Simulation summary

rhombohedral CdZn$_{4}$SeTe$_{4}$ (R3m, #160), (11$\bar{2}$0) facet, slab thickness = 8.6 Å by TM (remark: doubtful: it includes the strain energy of another functional's geometry) -> γ$_{surf}$ 0.29 J m⁻²
rhombohedral Ta$_{2}$Mo$_{3}$ (R$\bar{3}$m, #166) by PBEsol -> compression modulus 253 GPa
MoRuGe, slab model of the (11$\bar{2}$0) surface, film thickness ~8 Å, plane indexed on the ordered lattice by HSE06 -> calculated energy gap 0.00 eV
monoclinic SnHfSi$_{2}$O$_{7}$ (C2, #5), Ge at the Si position (GeSi), dopant: Ge, 25% by SCAN (remark: doubtful: the cells may differ in a second way, such as a distortion that only some of them made, so their differences needn't come from the stated change) -> calculated largest spacing between adjacent energy levels near the Fermi level 3.388 eV, calculated E$_{gap}$ (HOMO-LUMO) 3.388 eV
SnTaO3 (C2), (100) surface, 5.2 Å film by r2SCAN -> ionization potential 5.73 eV
monoclinic Ba$_{3}$HfZr$_{2}$P$_{6}$ (C2/m, #12) by PBEsol -> longitudinal sound velocity v$_{l}$ (polycrystalline) 4.946 km/s, polycrystalline transverse sound velocity 2.830 km/s, elastic Debye temperature θ$_{D}$ 325.8 K
Ir5Rh4 (Immm), (001) surface, 22.8 Å film by r2SCAN -> mean distance to the closest neighbouring atom 2.674 Å, film thickness (nucleus to nucleus) 20.89 Å, smallest interatomic separation 2.627 Å
orthorhombic Ca$_{2}$Al$_{2}$O$_{5}$ (Ima2, #46), Sb at the Ca position (SbCa), 1 out of 8 by WC -> total magnetization of the cell 1 Bohr magnetons